Q: What does DD-PBE0 on HSE06 geometries give for a vacancy of N in β-Si3N4 [P63/m] (charge -2, spin 1/2, on the N site with 3 Si at a mean 1.74 Å, about Cs symmetry, nucleus: Si with 4 N at 1.70 to 1.75 Å, 3.23 Å from the atom with the most spin) (remark: the isotropic part lacks core polarization)?
A: The isotropic HFCC of ²⁹Si is -68.8 MHz and the b(²⁹Si) (A∥ = a + 2b) is -3.06 MHz.

Q: What does DD-PBE0 on HSE06 geometries give for a vanadium interstitial in c-Si (charge +1, spin 2, about D2d symmetry, nucleus: Si with 4 Si at 2.35 to 2.36 Å, 6.1 Å from the atom with the most spin, mean of 8 alike) (remark: the ground state is unsure; the isotropic part lacks core polarization)?
A: The isotropic HFCC of ²⁹Si is -1.80 MHz and the b(²⁹Si) (A∥ = a + 2b) is -0.21 MHz.

Task: estimate the HSE result for interstitial F next to interstitial O in 4H-SiC [P63mc] (4H polytype, charge 0, spin 1/2, about Cs symmetry, nucleus: Si with 1 O at 1.75 Å, 1 F at 1.80 Å and 3 C at 1.89 Å, 2.72 Å from the atom with the most spin) (remark: this charge is never the stable one; the isotropic part lacks core polarization).
Answer: isotropic HFCC of ²⁹Si -39.8 MHz and b(²⁹Si) (A∥ = a + 2b) -4.58 MHz

Task: estimate the r2SCAN on HSE06 geometries result for a pair made of Zr substituting for Si and a vacancy on the Si sublattice in low quartz (SiO₂) (charge -1, spin 1/2, about C1 symmetry, nucleus: Si with 4 O at 1.59 to 1.71 Å, 2.43 Å from the atom with the most spin) (remark: the isotropic part lacks core polarization).
Answer: isotropic HFCC of ²⁹Si 12.5 MHz and b(²⁹Si) (A∥ = a + 2b) -0.48 MHz